Calculated properties

| formula | space group | method | density [g/cm³] | energy relative to competing phases [meV per atom] | cohesive energy of the solid [eV per atom] | D(E_F) [per eV per atom] |
|---|---|---|---|---|---|---|
| cubic AlRh2Si | Fm-3m | r2SCAN meta-GGA | 8.35 | 168 | 5.62 | 0.46 |